Calculated properties

monoclinic Sc$_{5}$As$_{2}$ (C2/c) by r²SCAN => heat of formation -0.9 eV/atom
RbCuPdF5 (Imma) by r2SCAN+U => heat of formation -2.0 eV/atom
tetragonal Ga$_{3}$Cu$_{4}$MgY$_{2}$ (P$\bar{4}$m2) by r²SCAN => heat of formation -0.4 eV/atom
CuAu4 (I4/mmm) by r²SCAN => heat of formation 0.0 eV/atom
tetragonal NiTlCs$_{2}$OF$_{5}$ (I4mm) by r2SCAN+U => heat of formation -2.2 eV/atom
monoclinic UCs$_{2}$Cl$_{7}$ (C2/c) by r2SCAN+U => heat of formation -2.0 eV/atom
monoclinic Ba$_{3}$O$_{6}$P (Cm) by r²SCAN => heat of formation -2.8 eV/atom
monoclinic PaAgNa$_{2}$Se$_{4}$ (P2/m) by r2SCAN+rVV10 => heat of formation -1.2 eV/atom
hexagonal PuKO$_{2}$ (P6$_{3}$/mmc) by r²SCAN => heat of formation -2.7 eV/atom
monoclinic Bi$_{2}$Au$_{5}$Sb$_{2}$ (C2/m) by r2SCAN+rVV10 => heat of formation 0.1 eV/atom
trigonal ErLi$_{3}$Sb$_{2}$ (P$\bar{3}$m1) by r²SCAN => heat of formation -1.0 eV/atom
orthorhombic CuLuB$_{5}$O$_{10}$ (Ibam) by r2SCAN+U => heat of formation -2.7 eV/atom
hexagonal Sn$_{3}$Ru$_{2}$CoSc$_{3}$ (P$\bar{6}$2m) by r²SCAN => heat of formation -0.5 eV/atom
GdFeO4 (I41/amd) by r2SCAN+U => heat of formation -2.1 eV/atom
Sc4Ni2ZnGa (R-3m) by r²SCAN => heat of formation -0.5 eV/atom
cubic AuAg$_{2}$Ge (F$\bar{4}$3m) by r²SCAN => heat of formation 0.1 eV/atom
monoclinic BiKGeS$_{3}$ (P2$_{1}$/m) by r2SCAN+rVV10 => heat of formation -0.7 eV/atom
monoclinic InScLa$_{2}$O$_{6}$ (P2$_{1}$/c) by r²SCAN => heat of formation -3.3 eV/atom